First-principles data

| crystal | space group | case | functional | remark | effective carrier density derived from the magnitude of the averaged Hall coefficient at 295 K [×10²² cm⁻³] | μH(295 K) per nm of mean free path [cm² V⁻¹ s⁻¹] |
|---|---|---|---|---|---|---|
| YMg2Cu9 | P63/mmc | r2SCAN structure | PBEsol + Boltzmann transport with a constant mean free path | the same calculation in r2SCAN missed its lab check; so anisotropic that a polycrystal's value can lie far from the mean | 7.43 | 0.634 |